Simulation summary

Compound & Symmetry & Case & experiment & Functional & Result \\
\hline
BaSbTe₂F & #123 & - & - & GGA-PBEsol & C33 111.7 GPa; C44 12.85 GPa; νH 0.291; isotropic aggregate VP 3.729 km/s; polycrystalline shear wave velocity 2.025 km/s; Debye temperature (elastic) 214.8 K \\
PbSrAsBr & R3m & - & - & rev-vdW-DF2 & C33 31.47 GPa; C44 14.84 GPa; median of the energy distribution of optical transitions 3.716 eV; νH 0.261 \\
Sr₂LaTaO₆ & #148 & in the Ba₂LaTaO₆ lattice & - & HSE & C33 178.7 GPa; C44 49.93 GPa; νH 0.271; isotropic aggregate VP 5.310 km/s; polycrystalline shear wave velocity 2.974 km/s; Debye temperature (elastic) 390.5 K \\
Sc₂Ti₂BiSb & #107 & - & - & HSE & C33 174.6 GPa; C44 49.87 GPa; νH 0.278; isotropic aggregate VP 4.842 km/s; polycrystalline shear wave velocity 2.685 km/s; Debye temperature (elastic) 321.1 K \\
Ba₂PbTe₃ & #164 & - & - & HSE & C33 50.14 GPa; C44 28.28 GPa; νH 0.263; isotropic aggregate VP 3.157 km/s; polycrystalline shear wave velocity 1.789 km/s; Debye temperature (elastic) 172.5 K \\
COSe & R3m & on the lattice of COS & - & r²SCAN+D3(BJ) & C33 58.84 GPa; C44 4.11 GPa; νH 0.278 \\
beta-cristobalite-type germanium dioxide & #122 & - & GeO2 (amorphous): Poisson's ratio 0.192, longitudinal speed of sound 3510 m/s, Debye temperature 309 K (low-temperature limit); GeO2 (rutile, P42/mnm): transverse speed of sound 4.902 km/s (293 K, Hill average of single-crystal elastic constants, ultrasonic pulse) & Hartree-Fock & C33 71.21 GPa; C44 22.66 GPa; νH 0.173; isotropic aggregate VP 4.424 km/s; polycrystalline shear wave velocity 2.782 km/s; Debye temperature (elastic) 351.6 K \\
Nb₄Cu₃ & #191 & - & - & GGA-PBEsol & C33 376.3 GPa; C44 71.22 GPa; νH 0.324; isotropic aggregate VP 5.662 km/s; polycrystalline shear wave velocity 2.889 km/s; Debye temperature (elastic) 391.9 K \\
CoWAs₂ & #194 & - & - & GGA-PBEsol & C33 357.6 GPa; C44 155.1 GPa; νH 0.276; isotropic aggregate VP 5.541 km/s; polycrystalline shear wave velocity 3.080 km/s; Debye temperature (elastic) 418.1 K \\
Sc₂Ir₃PdSi₄ & #115 & in the La₂Ir₃PdSi₄ lattice & - & r²SCAN & C33 169.8 GPa; C44 27.87 GPa; νH 0.374; isotropic aggregate VP 4.045 km/s; polycrystalline shear wave velocity 1.816 km/s; Debye temperature (elastic) 233.5 K \\
Ca₂Sr₂SiGe & #115 & - & - & vdW-DF-C09 & C33 74.53 GPa; C44 12.10 GPa; νH 0.281; isotropic aggregate VP 4.403 km/s; polycrystalline shear wave velocity 2.432 km/s; Debye temperature (elastic) 251.9 K \\
Mg₄PdPt₂ & #166 & - & - & r²SCAN & C33 142.3 GPa; C44 39.55 GPa; νH 0.318; isotropic aggregate VP 4.302 km/s; polycrystalline shear wave velocity 2.224 km/s; Debye temperature (elastic) 285.6 K \\
Zr2Au4Cd3 & P-3m1 & - & - & r²SCAN & C33 175.4 GPa; C44 27.59 GPa; νH 0.382; isotropic aggregate VP 3.603 km/s; polycrystalline shear wave velocity 1.577 km/s; Debye temperature (elastic) 197.4 K \\
BaRhPb₃ & #107 & - & - & GGA-PBEsol & C33 86.10 GPa; C44 17.48 GPa; νH 0.332; isotropic aggregate VP 2.967 km/s; polycrystalline shear wave velocity 1.490 km/s; Debye temperature (elastic) 163.1 K \\
V₂NbIr₃ & #123 & - & - & HSE & C33 479.1 GPa; C44 155.7 GPa; νH 0.322; isotropic aggregate VP 5.547 km/s; polycrystalline shear wave velocity 2.842 km/s; Debye temperature (elastic) 391.8 K \\
LaNi₂Ga & #194 & - & - & HSE & C33 111.2 GPa; C44 19.35 GPa; νH 0.345; isotropic aggregate VP 4.177 km/s; polycrystalline shear wave velocity 2.031 km/s; Debye temperature (elastic) 258.5 K \\